With r2SCAN+rVV10, we obtain for Al/Ta co-doped tetragonal HfO<sub>2</sub> (P42/nmc) with 6.25% Al and 6.25% Ta on the cation sites (epitaxially strained to the (001) plane of the polar phase at +2% biaxial strain, in its own lowest-energy orientation, single Hf<sub>28</sub>Al<sub>2</sub>Ta<sub>2</sub>O<sub>64</sub> SQS) (remark: not checked against measurements; the tetragonal cell is distorted, and is tetragonal only on average) a smallest of the three pseudocubic lattice parameters of 5.014 Å, an intermediate pseudocubic lattice parameter of 5.079 Å and a largest pseudocubic lattice parameter of 5.338 Å. With r2SCAN+rVV10, we obtain for antipolar orthorhombic Hf<sub>0.5</sub>Zr<sub>0.5</sub>O<sub>2</sub> (Pbca) with 12.5 cat.% Al, 6.25 cat.% Ti and charge-compensating oxygen vacancies (3.12% of O sites) (fully relaxed Hf<sub>13</sub>Zr<sub>13</sub>Al<sub>4</sub>Ti<sub>2</sub>O<sub>62</sub> supercell, one special quasi-random structure) (remark: not checked against measurements) a smallest of the three pseudocubic lattice parameters of 5.009 Å, an intermediate pseudocubic lattice parameter of 5.020 Å and a largest pseudocubic lattice parameter of 5.141 Å. With LDA, we obtain for tetragonal P42/nmc HfO<sub>2</sub> with Mg substituting 3.12% of the cation sites and charge-compensating vacancies on 1.56% of the O sites (epitaxially strained to the (001) plane of the polar phase at 0% biaxial strain, in its own lowest-energy orientation, single Hf<sub>31</sub>MgO<sub>63</sub> SQS) (remark: not checked against measurements; the tetragonal cell is distorted, and is tetragonal only on average) a smallest of the three pseudocubic lattice parameters of 4.975 Å, an intermediate pseudocubic lattice parameter of 5.019 Å and a largest pseudocubic lattice parameter of 5.174 Å. With LDA, we obtain for Al-substituted Pbca HfO<sub>2</sub> (antipolar orthorhombic), Al/(all cations) = 6.25%, compensating O vacancy site fraction = 1.56% (epitaxially strained to the (111) plane of the polar phase at +2% biaxial strain, in its own lowest-energy orientation, single Hf<sub>30</sub>Al<sub>2</sub>O<sub>63</sub> SQS) (remark: not checked against measurements) a smallest of the three pseudocubic lattice parameters of 4.993 Å, an intermediate pseudocubic lattice parameter of 5.008 Å and a largest pseudocubic lattice parameter of 5.189 Å. Calculations on Sc-doped polar orthorhombic Hf<sub>0.5</sub>Zr<sub>0.5</sub>O<sub>2</sub> (Pca2₁) with Sc on 6.25% of cation sites and charge-compensating vacancies on 1.56% of O sites (epitaxially strained to the (001) plane of the polar phase at +3% biaxial strain, in its own lowest-energy orientation, single Hf<sub>15</sub>Zr<sub>15</sub>Sc<sub>2</sub>O<sub>63</sub> SQS) with r2SCAN+rVV10 (remark: not checked against measurements) yield a smallest of the three pseudocubic lattice parameters of 4.950 Å, an intermediate pseudocubic lattice parameter of 5.191 Å and a largest pseudocubic lattice parameter of 5.398 Å. With r2SCAN, we obtain for tetragonal HfO<sub>2</sub> (P42/nmc) (coherent with the (011) plane of the polar phase at -1% biaxial strain, in its own most stable orientation) (remark: not checked against measurements; the tetragonal cell is distorted, and is tetragonal only on average) a smallest of the three pseudocubic lattice parameters of 5.104 Å, an intermediate pseudocubic lattice parameter of 5.104 Å and a largest pseudocubic lattice parameter of 5.194 Å. With PBEsol, we obtain for non-polar Pbcn-phase HfO<sub>2</sub>:Sn (3.12% cation-site substitution) with uncompensated vacancies on 3.12% of the O sites (fully relaxed Hf<sub>31</sub>SnO<sub>62</sub> supercell, one special quasi-random structure) (remark: not checked against measurements) a smallest of the three pseudocubic lattice parameters of 4.910 Å, an intermediate pseudocubic lattice parameter of 5.192 Å and a largest pseudocubic lattice parameter of 5.702 Å. With r2SCAN, we obtain for monoclinic ZrO<sub>2</sub> (P21/c) (relaxed lattice, no epitaxial constraint) a smallest of the three pseudocubic lattice parameters of 5.156 Å, an intermediate pseudocubic lattice parameter of 5.220 Å and a largest pseudocubic lattice parameter of 5.337 Å. Calculations on 12.5 cat.% Al + 6.25 cat.% Ge co-doped tetragonal HfO<sub>2</sub> (P42/nmc) with compensating O vacancies on 3.12% of O sites (fully relaxed Hf<sub>26</sub>Al<sub>4</sub>Ge<sub>2</sub>O<sub>62</sub> supercell, one special quasi-random structure) with r2SCAN (remark: not checked against measurements; the tetragonal cell is distorted, and is tetragonal only on average) yield a smallest of the three pseudocubic lattice parameters of 5.013 Å, an intermediate pseudocubic lattice parameter of 5.030 Å and a largest pseudocubic lattice parameter of 5.165 Å. Calculations on La-doped polar orthorhombic Hf<sub>0.5</sub>Zr<sub>0.5</sub>O<sub>2</sub> (Pca2₁) with La on 6.25% of cation sites and charge-compensating vacancies on 1.56% of O sites (epitaxially strained to the (111) plane of the polar phase at +1% biaxial strain, in its own lowest-energy orientation, single Hf<sub>15</sub>Zr<sub>15</sub>La<sub>2</sub>O<sub>63</sub> SQS) with r2SCAN+rVV10 (remark: not checked against measurements) yield a smallest of the three pseudocubic lattice parameters of 5.088 Å, an intermediate pseudocubic lattice parameter of 5.127 Å and a largest pseudocubic lattice parameter of 5.300 Å. Calculations on monoclinic (P21/c) ZrO2 with Mg on 3.12% of the cation sites and compensating vacancies on 1.56% of the O sites (clamped to the polar phase's (111) plane at +1% biaxial strain, in its own lowest orientation, one quasi-random Zr31MgO63 cell) with r2SCAN (remark: not checked against measurements; the monoclinic phase is strongly distorted) yield a smallest of the three pseudocubic lattice parameters of 4.968 Å, an intermediate pseudocubic lattice parameter of 5.131 Å and a largest pseudocubic lattice parameter of 5.313 Å. With r2SCAN, we obtain for vacancy-containing Hf<sub>0.5</sub>Zr<sub>0.5</sub>O<sub>2</sub>, antipolar o-phase (Pbca), 1.56% of O lattice sites unoccupied without compensation (fully relaxed Hf<sub>16</sub>Zr<sub>16</sub>O<sub>63</sub> supercell, one special quasi-random structure) (remark: not checked against measurements) a smallest of the three pseudocubic lattice parameters of 5.026 Å, an intermediate pseudocubic lattice parameter of 5.072 Å and a largest pseudocubic lattice parameter of 5.249 Å. Calculations on P21/c ZrO<sub>2</sub> with 3.12% of the cations replaced by In and 3.12% by Ta (fully relaxed Zr<sub>30</sub>InTaO<sub>64</sub> supercell, one special quasi-random structure) with HSE06 (remark: not checked against measurements) yield a smallest of the three pseudocubic lattice parameters of 5.147 Å, an intermediate pseudocubic lattice parameter of 5.192 Å and a largest pseudocubic lattice parameter of 5.324 Å. With r2SCAN, we obtain for the nonpolar Pbcn phase of HfO<sub>2</sub> with 3.12% cation-site Ta and 1.56% anion-site N substitution (fully relaxed Hf<sub>31</sub>TaO<sub>63</sub>N supercell, one special quasi-random structure) (remark: not checked against measurements) a smallest of the three pseudocubic lattice parameters of 4.901 Å, an intermediate pseudocubic lattice parameter of 5.217 Å and a largest pseudocubic lattice parameter of 5.740 Å. With LDA, we obtain for Ba-substituted Pbca ZrO<sub>2</sub> (antipolar orthorhombic), Ba/(all cations) = 3.12%, compensating O vacancy site fraction = 1.56% (epitaxially strained to the (001) plane of the polar phase at 0% biaxial strain, in its own lowest-energy orientation, single Zr<sub>31</sub>BaO<sub>63</sub> SQS) (remark: not checked against measurements) a smallest of the three pseudocubic lattice parameters of 5.017 Å, an intermediate pseudocubic lattice parameter of 5.049 Å and a largest pseudocubic lattice parameter of 5.232 Å. With r2SCAN, we obtain for tetragonal P42/nmc ZrO<sub>2</sub> with Sr substituting 3.12% of the cation sites and charge-compensating vacancies on 1.56% of the O sites (epitaxially strained to the (111) plane of the polar phase at -3% biaxial strain, in its own lowest-energy orientation, single Zr<sub>31</sub>SrO<sub>63</sub> SQS) (remark: not checked against measurements; the tetragonal cell is distorted, and is tetragonal only on average) a smallest of the three pseudocubic lattice parameters of 5.144 Å, an intermediate pseudocubic lattice parameter of 5.147 Å and a largest pseudocubic lattice parameter of 5.302 Å. With LDA, we obtain for tetragonal (P42/nmc) ZrO<sub>2</sub> doped with 6.25 at.% Ge (cation basis) (epitaxially strained to the (111) plane of the polar phase at -3% biaxial strain, in its own lowest-energy orientation, single Zr<sub>30</sub>Ge<sub>2</sub>O<sub>64</sub> SQS) (remark: not checked against measurements; the tetragonal cell is distorted, and is tetragonal only on average) a smallest of the three pseudocubic lattice parameters of 5.005 Å, an intermediate pseudocubic lattice parameter of 5.015 Å and a largest pseudocubic lattice parameter of 5.160 Å. With PBEsol, we obtain for tetragonal (P42/nmc) ZrO2 with La on 6.25% of the cation sites, Gd on 6.25% of the cation sites and compensating vacancies on 3.12% of the O sites (stress-free, one quasi-random Zr28La2Gd2O62 cell) (remark: not checked against measurements) a smallest of the three pseudocubic lattice parameters of 5.133 Å, an intermediate pseudocubic lattice parameter of 5.133 Å and a largest pseudocubic lattice parameter of 5.172 Å. With PBEsol, we obtain for tetragonal P42/nmc Hf<sub>0.5</sub>Zr<sub>0.5</sub>O<sub>2</sub> with Ga substituting 12.5% of the cation sites and charge-compensating vacancies on 3.12% of the O sites (epitaxially strained to the (111) plane of the polar phase at +2% biaxial strain, in its own lowest-energy orientation, single Hf<sub>14</sub>Zr<sub>14</sub>Ga<sub>4</sub>O<sub>62</sub> SQS) (remark: not checked against measurements; the tetragonal cell is distorted, and is tetragonal only on average) a smallest of the three pseudocubic lattice parameters of 5.082 Å, an intermediate pseudocubic lattice parameter of 5.083 Å and a largest pseudocubic lattice parameter of 5.211 Å. Calculations on HfO<sub>2</sub> with the monoclinic P21/c structure, Sc acceptors on 6.25% of the cation sublattice, O-site vacancies (1.56%) providing charge compensation (epitaxially strained to the (111) plane of the polar phase at +1% biaxial strain, in its own lowest-energy orientation, single Hf<sub>30</sub>Sc<sub>2</sub>O<sub>63</sub> SQS) with r2SCAN (remark: not checked against measurements) yield a smallest of the three pseudocubic lattice parameters of 4.929 Å, an intermediate pseudocubic lattice parameter of 5.090 Å and a largest pseudocubic lattice parameter of 5.281 Å. Calculations on tetragonal P42/nmc ZrO<sub>2</sub> with Y substituting 6.25% of the cation sites and charge-compensating vacancies on 1.56% of the O sites (epitaxially strained to the (111) plane of the polar phase at -3% biaxial strain, in its own lowest-energy orientation, single Zr<sub>30</sub>Y<sub>2</sub>O<sub>63</sub> SQS) with r2SCAN+rVV10 (remark: not checked against measurements; the tetragonal cell is distorted, and is tetragonal only on average) yield a smallest of the three pseudocubic lattice parameters of 5.080 Å, an intermediate pseudocubic lattice parameter of 5.091 Å and a largest pseudocubic lattice parameter of 5.212 Å. Calculations on P21/c-phase ZrO<sub>2</sub> with 3.12% of cation sites Al, 3.12% of cation sites Gd and 1.56% of O sites vacant to compensate charge (fully relaxed Zr<sub>30</sub>AlGdO<sub>63</sub> supercell, one special quasi-random structure) with LDA (remark: not checked against measurements) yield a smallest of the three pseudocubic lattice parameters of 5.096 Å, an intermediate pseudocubic lattice parameter of 5.174 Å and a largest pseudocubic lattice parameter of 5.231 Å. With PBEsol, we obtain for the antipolar Pbca phase of ZrO<sub>2</sub> with Y and Nb substituted on 6.25% and 6.25% of the cation sites, respectively (fully relaxed Zr<sub>28</sub>Y<sub>2</sub>Nb<sub>2</sub>O<sub>64</sub> supercell, one special quasi-random structure) (remark: not checked against measurements) a smallest of the three pseudocubic lattice parameters of 5.029 Å, an intermediate pseudocubic lattice parameter of 5.079 Å and a largest pseudocubic lattice parameter of 5.250 Å. With HSE06, we obtain for monoclinic (P21/c) Hf0.5Zr0.5O2 with Ta on 6.25% of the cation sites and N on 3.12% of the anion sites (stress-free, one quasi-random Hf15Zr15Ta2O62N2 cell) (remark: not checked against measurements) a smallest of the three pseudocubic lattice parameters of 5.130 Å, an intermediate pseudocubic lattice parameter of 5.173 Å and a largest pseudocubic lattice parameter of 5.311 Å. Calculations on tetragonal (P42/nmc) Hf<sub>0.5</sub>Zr<sub>0.5</sub>O<sub>2</sub> doped with 3.12 at.% Ge (cation basis) (fully relaxed Zr<sub>16</sub>Hf<sub>15</sub>GeO<sub>64</sub> supercell, one special quasi-random structure) with r2SCAN+rVV10 (remark: not checked against measurements) yield a smallest of the three pseudocubic lattice parameters of 5.059 Å, an intermediate pseudocubic lattice parameter of 5.061 Å and a largest pseudocubic lattice parameter of 5.186 Å. With r2SCAN+rVV10, we obtain for 12.5 cat.% La + 6.25 cat.% Ti co-doped tetragonal Hf<sub>0.5</sub>Zr<sub>0.5</sub>O<sub>2</sub> (P42/nmc) with compensating O vacancies on 3.12% of O sites (fully relaxed Hf<sub>13</sub>Zr<sub>13</sub>La<sub>4</sub>Ti<sub>2</sub>O<sub>62</sub> supercell, one special quasi-random structure) (remark: not checked against measurements; the tetragonal cell is distorted, and is tetragonal only on average) a smallest of the three pseudocubic lattice parameters of 5.133 Å, an intermediate pseudocubic lattice parameter of 5.153 Å and a largest pseudocubic lattice parameter of 5.205 Å. Calculations on tetragonal (P42/nmc) HfO2 with Er on 18.8% of the cation sites and compensating vacancies on 4.69% of the O sites (stress-free, one quasi-random Hf26Er6O61 cell) with r2SCAN+rVV10 (remark: not checked against measurements; the tetragonal cell is distorted, and is tetragonal only on average; nearer to cubic than to tetragonal) yield a smallest of the three pseudocubic lattice parameters of 5.101 Å, an intermediate pseudocubic lattice parameter of 5.112 Å and a largest pseudocubic lattice parameter of 5.131 Å. With r2SCAN, we obtain for tetragonal (P42/nmc) ZrO2 with S on 3.12% of the anion sites (Zr<sub>32</sub>O<sub>62</sub>S<sub>2</sub> periodic cell, no epitaxial constraint, relaxed lattice) (remark: not checked against measurements; the tetragonal cell is distorted, and is tetragonal only on average) a smallest of the three pseudocubic lattice parameters of 5.140 Å, an intermediate pseudocubic lattice parameter of 5.151 Å and a largest pseudocubic lattice parameter of 5.301 Å. Calculations on Gd-substituted Pbca HfO<sub>2</sub> (antipolar orthorhombic), Gd/(all cations) = 12.5%, compensating O vacancy site fraction = 3.12% (fully relaxed Hf<sub>28</sub>Gd<sub>4</sub>O<sub>62</sub> supercell, one special quasi-random structure) with LDA (remark: not checked against measurements) yield a smallest of the three pseudocubic lattice parameters of 5.007 Å, an intermediate pseudocubic lattice parameter of 5.070 Å and a largest pseudocubic lattice parameter of 5.204 Å. With r2SCAN, we obtain for cation-anion co-doped m-ZrO<sub>2</sub> (P21/c), Ta on 6.25% of cation sites, N on 3.12% of anion sites (fully relaxed Zr<sub>30</sub>Ta<sub>2</sub>O<sub>62</sub>N<sub>2</sub> supercell, one special quasi-random structure) (remark: not checked against measurements) a smallest of the three pseudocubic lattice parameters of 5.146 Å, an intermediate pseudocubic lattice parameter of 5.205 Å and a largest pseudocubic lattice parameter of 5.336 Å. Calculations on tetragonal P42/nmc Hf<sub>0.5</sub>Zr<sub>0.5</sub>O<sub>2</sub> with Ni substituting 6.25% of the cation sites and charge-compensating vacancies on 3.12% of the O sites (fully relaxed Hf<sub>15</sub>Zr<sub>15</sub>Ni<sub>2</sub>O<sub>62</sub> supercell, one special quasi-random structure) with HSE06 (remark: not checked against measurements; the tetragonal cell is distorted, and is tetragonal only on average) yield a smallest of the three pseudocubic lattice parameters of 5.077 Å, an intermediate pseudocubic lattice parameter of 5.080 Å and a largest pseudocubic lattice parameter of 5.160 Å. With r2SCAN, we obtain for P21/c-phase Hf<sub>0.5</sub>Zr<sub>0.5</sub>O<sub>2</sub> with 12.5% of cation sites Gd, 6.25% of cation sites Si and 3.12% of O sites vacant to compensate charge (fully relaxed Hf<sub>13</sub>Zr<sub>13</sub>Gd<sub>4</sub>Si<sub>2</sub>O<sub>62</sub> supercell, one special quasi-random structure) (remark: not checked against measurements) a smallest of the three pseudocubic lattice parameters of 5.221 Å, an intermediate pseudocubic lattice parameter of 5.240 Å and a largest pseudocubic lattice parameter of 5.324 Å.